ScTa$_2$Al$_4$ (space group I4/mmm), W$_{Sc}$, 1 in every 4 substituted | r2SCAN-L (remark: doubtful: it includes the strain energy of another functional's geometry) | substitution energy: 2.66 eV